- In5GaSe3S3 (P3m1): r2SCAN+rVV10 directionally averaged hole effective mass (harmonic mean) 0.296 m_e
- MgCdPt2O6 (R3): vdW-DF3-opt1 directionally averaged hole effective mass (harmonic mean) 2.006 m_e